Computed values

| Formula | Space group | Method | Result |
|---|---|---|---|
| tetragonal Ba2 O1 Si1 Sr1 | P4/mmm | r²SCAN+rVV10 | mean Bader charge (Ba) 1.20 e; mean Bader charge (Sr) 1.36 e; mean Bader charge (Si) -2.25 e; mean Bader charge (O) -1.51 e |
| monoclinic Pt1 Sn2 Sr2 | C2/m | DFT-r2SCAN | mean Bader charge (Sr) 1.36 e; mean Bader charge (Pt) -1.52 e; mean Bader charge (Sn) -0.60 e |
| Zr3Mn2Ni4 | P-1 | DFT-r2SCAN | mean Bader charge (Zr) 1.32 e; mean Bader charge (Mn) -0.16 e; mean Bader charge (Ni) -0.91 e |
| Sc3Ni4Ge4 | Immm | DFT-r2SCAN | mean Bader charge (Sc) 1.58 e; mean Bader charge (Ni) -0.41 e; mean Bader charge (Ge) -0.78 e |